First-principles data

With HSE06, we obtain for Pb4Ge2S3Se3 (C2/m) a formation energy from the elements of -0.41 eV atom⁻¹.
Calculations on copper zinc indium selenide (CuZnInSe3) (Cm) with LDA yield a lowest zone-center optical phonon frequency (negative if imaginary) of 54.74 cm^-1.
Calculations on BeZn2CdSe4 (P-42m) with GW (G0W0 from PBE) yield a calculated direct gap Eg,dir of 2.475 eV.
With HSE06, we obtain for Ta2Zr2VN5 (P-6m2) a DOS within ~0.2 eV of EF of 0.321 states/eV per atom.